At the r2SCAN meta-GGA level, a melilite-type Na2LiBe2F7(110) slab (Na termination above 2 F and, on the other side, BeF termination above 2 F) shows a mean surface excess energy per unit area of 0.49 J/m^2, an energy of occupied surface states above the valence band maximum of 0.46 eV, an E_CBM − ESS (lowest unoccupied surface state) of 0.12 eV and a mean tensile surface stress averaged over in-plane directions of -0.2 N/m.